With hybrid DFT (HSE06), we obtain for GdIr2Si2 (space group I4/mmm) (-1% biaxial strain in the (001) plane) a theoretical energy band gap of 0.00 eV.
Calculations on CrB-type BV (space group Cmcm, no. 63) (biaxial ε∥ = -1.2%, (100) plane) with hybrid DFT (HSE06) yield a theoretical energy band gap of 0.00 eV. Experimentally, unstrained BV (Cmcm) has a band gap of 0 eV (metallic, no gap).
Calculations on CsO3Ta (space group Cmmm, no. 65) with HSE03 yield a theoretical energy band gap of 3.14 eV.
With hybrid DFT (HSE06), we obtain for Mg2Se3Te2Zn3 (space group R3m, no. 160) a theoretical energy band gap of 1.72 eV.
Calculations on CoSiTi (space group P63mc, no. 186) with HSEsol yield a theoretical energy band gap of 0.00 eV.
With EV93, we obtain for Cs2HgPo2 (space group C2/m, no. 12) (+0.5% [001] uniaxial strain) a theoretical energy band gap of 1.16 eV.
Calculations on Au2Cd2MgY (space group P-3m1, no. 164) (+1.5% biaxial strain parallel to (0001), zero out-of-plane strain) with MS-PBEl yield a theoretical energy band gap of 0.00 eV.
Calculations on AsI4Sb3Te4 (space group Cm, no. 8) with DD-PBE0 yield a theoretical energy band gap of 1.27 eV.